According to r²SCAN+rVV10, a shorted PbTiO3-based FeCAP (P4mm phase, (001) orientation) with Pt(001) electrodes (9 cation planes thick, ending in TiO2, fcc Pt strained to fit the film, abrupt single-domain model, planes counted from the interface that the polarization points away from) (remark: not checked against measurements) has a mean QTAIM charge of the cations in cation plane 7 of 2.30 e, a mean QTAIM charge of the cations in cation plane 8 of 1.44 e and a mean QTAIM charge of the cations in cation plane 9 of 2.13 e.